Calculated properties

With r²SCAN, we obtain for La2Ni4PdSi3 [P-4m2] an energy of formation of -0.68 eV/atom.

Calculations on AlCuNiSc [P-3m1, No. 164] with SevenNet-0 (machine-learned potential) yield an energy of formation of -0.53 eV/atom.

With HSE06, we obtain for Zn3Rh12Cr [P4/mmm, No. 123] (remark: doubtful: it includes the strain energy of another functional's geometry) an energy of formation of -0.17 eV/atom.

With GGA-PBEsol, we obtain for GaPt5As [P4/mmm, No. 123] an energy of formation of -0.36 eV/atom.

Calculations on Ru5Rh4 [I4/mmm, No. 139] with PET-OMat-S (machine-learned potential) yield an energy of formation of 0.04 eV/atom.

Calculations on Sn2CoZr4Hf2 [Amm2, No. 38] with HSE06 yield an energy of formation of -0.38 eV/atom.

Calculations on Ag3Nb4 [P6/mmm, No. 191] with RPA@r2SCAN yield an energy of formation of 0.31 eV/atom.

Calculations on CrTi3HfC5 [R3m, No. 160] with OFR2 yield an energy of formation of -0.79 eV/atom.

Calculations on scheelite-type MoCaO4 [I41/a, No. 88] with r²SCAN (remark: doubtful: it includes the strain energy of another functional's geometry) yield an energy of formation of -2.76 eV/atom. When MoCaO4 (I41/a) is measured, the formation enthalpy is -1541.4 kJ/mol, or -2.6626 eV/atom (single crystal, 298 K).

With HSE06, we obtain for NTe [Cmcm, No. 63] (initial space group Cmcm) (remark: doubtful: it includes the strain energy of another functional's geometry) an energy of formation of 1.00 eV/atom.

Calculations on Zr3S4Te2 [C2/m] with r2SCAN+D3(BJ) yield an energy of formation of -1.58 eV/atom.

With r2SCAN+D3(BJ), we obtain for Hf5SSe5Te4 [P3m1, No. 156] an energy of formation of -1.35 eV/atom.

Calculations on C7H5BrTe2 [P21, No. 4] with HSE06+D3(BJ) (remark: doubtful: it includes the strain energy of another functional's geometry) yield an energy of formation of 0.27 eV/atom.

Calculations on Co7Ti [P-6m2, No. 187] with PET-OMat-S (machine-learned potential) yield an energy of formation of -0.09 eV/atom.

With BEEF-vdW, we obtain for KNaPH [P3m1] an energy of formation of -0.33 eV/atom.

Calculations on Mn2SeTe [Cm, No. 8] with revTPSS (remark: doubtful: it includes the strain energy of another functional's geometry) yield an energy of formation of -0.28 eV/atom.